Calculated properties

| Formula | Symmetry | System | Functional | Remark | Result |
|---|---|---|---|---|---|
| aqueous oxidation of the Si-Si bond of Si(SiH3)2(OH)-SiH3 (a cluster model of silicon) by H2O2 with F⁻ | - | microsolvated by 3 additional waters, 1 M etchant with its components preassociated, oxidation via a stepwise route | PBE0-D3(BJ)/SMD//B3LYP-D4 | this method missed its lab check | ΔG(separated reactants → reactant complex) at 25 °C 4.6 kJ/mol; G_rel of the Si–O bond-forming, H-transfer transition state TS1 (25 °C, zero at separated reactants) 58.2 kJ/mol; intermediate Gibbs free energy w.r.t. reactants at infinite separation (unbroken bond, 25 °C) 56.1 kJ/mol; ΔG(TS2) vs. separated reactants (Si–O formation, Si–Si and O–O scission, H transfer, 25 °C) 70.9 kJ/mol; ΔG of the product complex vs. separated reactants (25 °C) -476.9 kJ/mol |
| gaseous ScH | - | name: scandium monohydride | CCSD(T)//ωB97X-D3(BJ) | not checked against measurements; a ground state's spin is unsure | adiabatic ionisation energy 6.46 eV; vertical EA 0.57 eV; adiabatic EA 0.69 eV |
| clean W(110) | - | reaction [C4H11O3Si]* + Mo(CO)6 → [C4H11O3Si]Mo(CO)5* + CO at a full inhibitor layer of butyltrihydroxysilane (bound by Si(nBu)(OH)3 → SiC4H11O3* + ½ H2; 5.4 per nm²), 1.48 nm² periodic slab model | optB88-vdW//r2SCAN+rVV10 | not checked against measurements; from a constrained structure, not a true saddle | transition-state energy referenced to the reactants at infinite separation 4.01 eV; Ea from the adsorbed state 4.58 eV |
| Sn-doped polar orthorhombic (Pca2_1) ZrO₂ with Sn on 6.25% of the cation sites and uncompensated vacancies on 3.12% of the O sites | - | 0 GPa, Zr₃₀Sn₂O₆₂ quasirandom supercell, single configuration | DFT (LDA) | not checked against measurements | a lattice parameter 5.232 Å; lattice parameter b 5.001 Å; c-axis lattice parameter 5.049 Å |
| one Li atom on free-standing pristine monolayer 1T-HfSe2 | - | - | RPBE on r2SCAN+rVV10 geometries | the same calculation in r2SCAN+rVV10 missed its lab check; may not be converged | penetration transition-state energy vs. free atom 0.49 eV |
| clean Cu(111) | - | reaction Ru(tmm)(CO)3 → Ru(tmm)(CO)2* + CO* (Ru(tmm)(CO)3 = tricarbonyl(trimethylenemethane)ruthenium) at a full inhibitor layer of ethanethiol (bound by EtSH → C2H5S* + ½ H2; 6.1 per nm²), less one molecule per cell,, 1.48 nm² periodic slab model | r2SCAN+rVV10 | not checked against measurements; a surface atom is drawn up, over an unknown barrier | reaction energy to the adsorbed products, relative to the separated reactants 0.93 eV |
| the reaction Mo(PF3)5* → Mo(PF3)4* + PF3* on Si-terminated Mo3Si(110) | - | - | harmonic transition-state theory on rev-vdW-DF2 | this method missed its lab check on barriers | log10 of the site-normalized backward rate constant in s⁻¹ at unit coverages, 300 °C -3.8 |
| polar orthorhombic HfO₂ (space group 29) with cation-site Al at 6.25% and compensating O vacancies on 1.56% of the O sublattice | - | (111) film, -2% biaxial strain, Hf₃₀Al₂O₆₃ SQS cell, single domain, axis 1 = long axis, axis 3 ∥ P (fluorite reference) | DFT (PBEsol) | not checked against measurements; the polar phase is strongly distorted | piezoelectric charge constant d33,f of a clamped film, perpendicular to the film plane -3.16 pm/V |
| a-InGaZnO₄ (6.9 OH/nm²) | - | surface O atom (bonded to H and Ga, and to Ga of the adsorbate; 0.3 Å below the adsorbate-free surface's top heavy atom) beside the adsorbed product of the step O-H* + O-GaMe2* → (O)2GaMe* + CH4 (earlier: GaMe3 binds at O-H and loses Me as CH4), surface coverage 0.86 nm⁻² | r2SCAN on r2SCAN+rVV10 geometries | one small patch, and a learned potential made the glass; the surface is metastable, as it has a lower form; the product may have lower forms | Bader charge on O in the ground state -1.29 e; Bader atomic charge q(O) in the core-hole final state, hole charge counted -0.81 e |
| reaction Hf(O)H⁺(g, rearranged) → HfH(g) + O⁺(g) | - | - | ωB97M-V//ωB97X-D3(BJ) | not checked against measurements | 0 K dissociation energy 14.09 eV |
| gas-phase electron-impact dissociative ionization InH₂I + e⁻ → H⁺ + InHI + 2e⁻ | - | - | B2GP-PLYP-D3(BJ)//ωB97X-D3(BJ) | not checked against measurements | thermochemical threshold at 0 K 16.33 eV |
| bixbyite In2O3 | Ia-3 | N on O's site, charge +3, 2 unpaired electrons, N relaxed off the site, no free-carrier scattering, 1e20 defects/cm³ | PBEsol (partly with r2SCAN force constants) + T-matrix and Boltzmann transport | the same calculation in r2SCAN missed its lab check on dopants that give free carriers; the defect's scattering is probably a little low; leaves out scattering by the defect's spin or reorientation; rough, as an atom is too loosely held to be harmonic | κL at 200 K 10.2 W/(m K); κL at 400 K 6.06 W/(m K); κL at 600 K 4.53 W/(m K) |
| surface-hydroxylated m-HfO₂(001) having 7.6 bridging hydroxyls (OH) per nm² and then taking up 1.9 HCl/nm² | - | in-plane supercell area: 1.05 nm2 | r2SCAN+rVV10 | - | Bader charge state (average net charge) of newly added H attached to 1 O 0.62 e; mean H-O bond distance for added H coordinated to 1 O 0.966 Å |
| amorphous In-Ga-Zn oxide (In:Ga:Zn = 2:1:1) | - | Zn atom (bonded to 4 O; 3.70 Å from the defect) at interstitial H (charge -1; as H on metal; nearest metals Ga at 1.6 Å, In at 2.1 Å, Ga at 2.9 Å, Ga at 3.3 Å and Ga at 3.7 Å) | LAK on r2SCAN geometries | such values missed their lab check; a learned potential made the glass; usually not the lowest form at this charge; includes a lasting rearrangement of the glass | nuclear quadrupole coupling constant C_Q of ⁶⁷Zn -21.0 MHz |
| Ru(0001), with a quarter layer of O in hcp hollows (2×2) | - | Cl atom (bonded to Zr, and to Ru of the surface; one of 2 alike) of intact adsorbed ZrCl4, coverage 0.99 per nm² | RPBE ΔSCF on r2SCAN+rVV10 geometries | not checked against measurements | Cl 2p3/2 binding energy shift relative to Cl bonded to Zr in gas-phase ZrCl₄ (work function of the adsorbate-free surface added) -2.36 eV |
| amorphous mixed oxide of indium, gallium and zinc in the atomic proportions 3:1:1 | - | Ga atom (bonded to 4 O at 1.83 to 1.93 Å), pristine, quenched model 1 | HSE06 on r2SCAN geometries | such values missed their lab check; a learned potential made the glass | gallium-71 quadrupolar coupling C_Q -17.6 MHz |
| interstitial hydrogen in amorphous Ga₂O₃ | - | charge -1, as a hydroxyl whose O is bonded to Ga at 1.78 Å, with the next O 1.67 Å from H | DFT (r2SCAN) | a learned potential made the glass; this method's wavenumbers just missed their lab check | ν_O-H (harmonic) 3402 cm⁻¹; r(O–H) 0.978 Å; net Bader charge of H 0.62 e |
| TiAl (titanium monoaluminide) | #123 | freestanding 0.45-nm-diameter nanowire oriented along the [100] direction, indices of the four-atom cell, 4 atoms per repeat, as Al2Ti2 | PBEsol on rescaled r2SCAN geometries | - | largest local magnetic moment on any atom 0.80 Bohr magnetons; minimum local magnetic moment (negative if antiparallel to the largest) -0.03 Bohr magnetons; sum of local magnetic moments per 4-atom cell 1.54 Bohr magnetons |
| SiClI2 adsorbed on Sc/Si-terminated ScSi(010) (axes c < a < b) | - | - | rev-vdW-DF2 | the program warned about an electronic state | d_min(Si–Sc), adsorbate Si to surface Sc 2.72 Å; d_min(I–Sc), adsorbate I to surface Sc 2.92 Å; r(Cl–Si) within the adsorbate 2.13 Å; max. Si-I bond length (adsorbate) 2.83 Å |
| the gas-phase dissociative electron attachment e⁻ + SnCl3(acac) → SnCl3⁻ + acac | - | acac: acetylacetonato | B2GP-PLYP-D3(BJ)//ωB97X-D3(BJ) | not checked against measurements | thermochemical threshold at 0 K -0.91 eV |
| fluorite-type cobalt disilicide | - | vacancy-mediated Ag diffusion on the Co sublattice, path: the lowest for long-range travel | DFT (PBEsol) | not checked against measurements | migration energy Em at ΔV/V0 = -1.5% (hydrostatic) 2.393 eV; migration energy Em at ΔV/V0 = +1.5% (hydrostatic) 2.231 eV; lowest migration barrier over all orientations under -2% biaxial strain in the (001) plane 2.372 eV; lowest migration barrier over all orientations under +2% biaxial strain in the (001) plane 2.300 eV; Em under [100] uniaxial stress at -1% strain (most favourable orientation) 2.340 eV; Em under [100] uniaxial stress at +1% strain (most favourable orientation) 2.279 eV |
| H-Ge(111) surface with each top Ge atom singly terminated | - | etch step (*Ge)3GeH + HF(g) + NH3(g) → (*Ge)3GeF + H2(g) + NH3(g) (HF replacing H, with NH3 as the proton's relay), lateral cell size: 1.25 nm² | transition-state theory on HSE06-D3(BJ)//r2SCAN+rVV10 | r2SCAN+rVV10 missed its lab check on barriers | log10 of the elementary-step rate constant in s⁻¹ from the adsorbed state at T = 25 °C -10.5; log10 of the elementary-step rate constant in s⁻¹ from the adsorbed state at T = 250 °C -1.0; log10 of the elementary-step rate constant in s⁻¹ from the adsorbed state at T = 600 °C 4.0 |
| Si(100)-(2×1) surface with one NH₂ and one H per dimer and all NH₂ groups aligned on one side of the row | - | reaction Si-H* + SiMe3(NMe2) → Si-NMe2* + SiHMe3 (SiMe3(NMe2) = (dimethylamino)trimethylsilane), 1.18 nm² periodic slab model | optB88-vdW//r2SCAN+rVV10 | r2SCAN+rVV10 missed its lab check on barriers; a higher saddle may lie on the way; an unconfirmed saddle | Ea from the adsorbed state 1.53 eV; transition-state energy referenced to the reactants at infinite separation 0.85 eV |
| gaseous ZrI3 | - | - | PBE0-D3(BJ) | - | d_Zr-I (central atom-ligand bond) 2.686 Å; IAO atomic charge at the Zr centre 0.81 e; Bader partial charge on the Zr centre 1.65 e |